Calculated properties

Calculations on θ-CuAl2 with Al substituted on Cu sites at the (101)[010] symmetric tilt grain boundary (one antisite atom per 0.92 nm²) with RPBE (remark: not checked against measurements; a lower structure of the clean boundary exists) yield a segregation energy at the free surface minus that at the interface per antisite atom (both negative if bound), for the most stable site on either fracture surface of -0.42 eV.